DFT results

Ru4Zr3Sb (R-3m, No. 166) / r²SCAN / reflectance at a wavelength of 450 nm 52 % / reflectance at a wavelength of 550 nm 51 % / reflectance at a wavelength of 633 nm 49 % / reflectance at a wavelength of 650 nm 50 %
GaIn4Zr5 (P4/mmm, No. 123) / r²SCAN / reflectance at a wavelength of 450 nm 46 % / reflectance at a wavelength of 550 nm 45 % / reflectance at a wavelength of 633 nm 49 % / reflectance at a wavelength of 650 nm 49 %
Pt2Pd4Y2B (I4/mmm, No. 139) / r²SCAN / reflectance at a wavelength of 450 nm 54 % / reflectance at a wavelength of 550 nm 53 % / reflectance at a wavelength of 633 nm 52 % / reflectance at a wavelength of 650 nm 52 %
Zn3PtNi2Zr3 (P-62m, No. 189) / r²SCAN / reflectance at a wavelength of 450 nm 54 % / reflectance at a wavelength of 550 nm 59 % / reflectance at a wavelength of 633 nm 55 % / reflectance at a wavelength of 650 nm 54 %
Zn2Y3 (P4/mmm, No. 123) / r²SCAN / reflectance at a wavelength of 450 nm 50 % / reflectance at a wavelength of 550 nm 48 % / reflectance at a wavelength of 633 nm 49 % / reflectance at a wavelength of 650 nm 49 %
SrZnSn2 (P21/m) / r²SCAN / reflectance at a wavelength of 450 nm 53 % / reflectance at a wavelength of 550 nm 47 % / reflectance at a wavelength of 633 nm 48 % / reflectance at a wavelength of 650 nm 48 %
Sc4P3S (Cmmm, No. 65) / r²SCAN / reflectance at a wavelength of 450 nm 38 % / reflectance at a wavelength of 550 nm 36 % / reflectance at a wavelength of 633 nm 33 % / reflectance at a wavelength of 650 nm 33 %
VTi5C3 (C2/m, No. 12) / r²SCAN / reflectance at a wavelength of 450 nm 46 % / reflectance at a wavelength of 550 nm 46 % / reflectance at a wavelength of 633 nm 46 % / reflectance at a wavelength of 650 nm 46 %
Ga3Pd2Sc2 (C2/m, No. 12) / r²SCAN / reflectance at a wavelength of 450 nm 46 % / reflectance at a wavelength of 550 nm 50 % / reflectance at a wavelength of 633 nm 56 % / reflectance at a wavelength of 650 nm 58 %
RhYLa2Ca (P4/mmm, No. 123) / r²SCAN / reflectance at a wavelength of 450 nm 46 % / reflectance at a wavelength of 550 nm 54 % / reflectance at a wavelength of 633 nm 55 % / reflectance at a wavelength of 650 nm 56 %
Al9CaSr2 (R-3m, No. 166) / r²SCAN / reflectance at a wavelength of 450 nm 65 % / reflectance at a wavelength of 550 nm 65 % / reflectance at a wavelength of 633 nm 66 % / reflectance at a wavelength of 650 nm 66 %
AuHf6Sb2 (P-62m, No. 189) / r²SCAN / reflectance at a wavelength of 450 nm 48 % / reflectance at a wavelength of 550 nm 52 % / reflectance at a wavelength of 633 nm 56 % / reflectance at a wavelength of 650 nm 57 %
AuGaAl (P42/mmc) / r²SCAN / reflectance at a wavelength of 450 nm 61 % / reflectance at a wavelength of 550 nm 43 % / reflectance at a wavelength of 633 nm 46 % / reflectance at a wavelength of 650 nm 52 %
ZnAu3Ag (P-1, No. 2) / r²SCAN / reflectance at a wavelength of 450 nm 54 % / reflectance at a wavelength of 550 nm 81 % / reflectance at a wavelength of 633 nm 88 % / reflectance at a wavelength of 650 nm 89 %
Sc2NiCu (P4/mmm) / r²SCAN / reflectance at a wavelength of 450 nm 36 % / reflectance at a wavelength of 550 nm 37 % / reflectance at a wavelength of 633 nm 39 % / reflectance at a wavelength of 650 nm 40 %
Mn5As (Cmmm) / r²SCAN / reflectance at a wavelength of 450 nm 48 % / reflectance at a wavelength of 550 nm 47 % / reflectance at a wavelength of 633 nm 52 % / reflectance at a wavelength of 650 nm 53 %
La4Sb2N2S (C2/m) / r2SCAN+rVV10 / reflectance at a wavelength of 450 nm 36 % / reflectance at a wavelength of 550 nm 34 % / reflectance at a wavelength of 633 nm 31 % / reflectance at a wavelength of 650 nm 31 %
Cu2RhY2 (C2/m, No. 12) / r²SCAN / reflectance at a wavelength of 450 nm 52 % / reflectance at a wavelength of 550 nm 53 % / reflectance at a wavelength of 633 nm 55 % / reflectance at a wavelength of 650 nm 56 %
Pd6YO8 (Fm-3m, No. 225) / r²SCAN / reflectance at a wavelength of 450 nm 30 % / reflectance at a wavelength of 550 nm 31 % / reflectance at a wavelength of 633 nm 31 % / reflectance at a wavelength of 650 nm 31 %
Mg4Ba3Si4 (Immm, No. 71) / r²SCAN / reflectance at a wavelength of 450 nm 56 % / reflectance at a wavelength of 550 nm 54 % / reflectance at a wavelength of 633 nm 51 % / reflectance at a wavelength of 650 nm 51 %
Rh2La5Ge5 (C2/m, No. 12) / r²SCAN / reflectance at a wavelength of 450 nm 47 % / reflectance at a wavelength of 550 nm 46 % / reflectance at a wavelength of 633 nm 45 % / reflectance at a wavelength of 650 nm 46 %
NbRh5Ga4 (P4/mmm) / r²SCAN / reflectance at a wavelength of 450 nm 48 % / reflectance at a wavelength of 550 nm 51 % / reflectance at a wavelength of 633 nm 52 % / reflectance at a wavelength of 650 nm 52 %
Rh2Bi5O12 (C2/m, No. 12) / r²SCAN / reflectance at a wavelength of 450 nm 22 % / reflectance at a wavelength of 550 nm 19 % / reflectance at a wavelength of 633 nm 15 % / reflectance at a wavelength of 650 nm 15 %
SrLaAg2Ge2 (P-3m1) / r²SCAN / reflectance at a wavelength of 450 nm 39 % / reflectance at a wavelength of 550 nm 50 % / reflectance at a wavelength of 633 nm 51 % / reflectance at a wavelength of 650 nm 50 %
Al6AuSr2Si4 (R-3m, No. 166) / r²SCAN / reflectance at a wavelength of 450 nm 47 % / reflectance at a wavelength of 550 nm 43 % / reflectance at a wavelength of 633 nm 40 % / reflectance at a wavelength of 650 nm 40 %
SnAgSe (P21/c, No. 14) / r2SCAN+rVV10 / reflectance at a wavelength of 450 nm 44 % / reflectance at a wavelength of 550 nm 42 % / reflectance at a wavelength of 633 nm 42 % / reflectance at a wavelength of 650 nm 42 %
Ir3Hf2Mg (P4/mmm, No. 123) / r²SCAN / reflectance at a wavelength of 450 nm 44 % / reflectance at a wavelength of 550 nm 51 % / reflectance at a wavelength of 633 nm 58 % / reflectance at a wavelength of 650 nm 58 %
Zn3MnSc4 (P4/mmm, No. 123) / r²SCAN / reflectance at a wavelength of 450 nm 44 % / reflectance at a wavelength of 550 nm 43 % / reflectance at a wavelength of 633 nm 46 % / reflectance at a wavelength of 650 nm 46 %
Zn2Ti3Hf (P4/mmm, No. 123) / r²SCAN / reflectance at a wavelength of 450 nm 50 % / reflectance at a wavelength of 550 nm 55 % / reflectance at a wavelength of 633 nm 56 % / reflectance at a wavelength of 650 nm 56 %
La5Sr (P4/mmm, No. 123) / r²SCAN / reflectance at a wavelength of 450 nm 66 % / reflectance at a wavelength of 550 nm 64 % / reflectance at a wavelength of 633 nm 64 % / reflectance at a wavelength of 650 nm 64 %
Ga4Au3Sr2Si (P-4m2, No. 115) / r²SCAN / reflectance at a wavelength of 450 nm 50 % / reflectance at a wavelength of 550 nm 59 % / reflectance at a wavelength of 633 nm 65 % / reflectance at a wavelength of 650 nm 66 %
LiPd6Be5 (Immm) / r²SCAN / reflectance at a wavelength of 450 nm 52 % / reflectance at a wavelength of 550 nm 55 % / reflectance at a wavelength of 633 nm 59 % / reflectance at a wavelength of 650 nm 59 %